crystal, symmetry, case, method, result, lab value
phi-AgIn₂, I4/mcm, "scandium dopant on a silver site (Sc_Ag), 1 of 8 replaced", PBEsol, electronic density of states near the Fermi level (within about 0.4 eV) 0.431 states/eV per atom, -
ceria (CeO₂), Fm3̄m, "(111) face, t_film = 15.6 Å", r²SCAN, surface formation energy 0.86 J/m2, "CeO2 (Fm-3m): mean surface energy = 1.16 J/m² (surface enthalpy, anhydrous surface, averaged over facets, calorimetry on nanoparticles)"